First-principles data

formula & system & method & Si-H bond length in the transition state (breaking bond) [Å] & magnitude of the imaginary vibrational wavenumber at the saddle point, slab kept rigid [cm-1] & Q$_{ads}$^TS (Bader, net) [e] & ZPE correction to the forward barrier [eV] \\
\hline
the reaction SiH4* → SiH3* + H* on Si-terminated C54-TiSi2(111) precovered with 8.8 Si per nm² & 1.36 nm² cell & rev-vdW-DF2 & 1.68 & 391 & -0.16 & -0.07 \\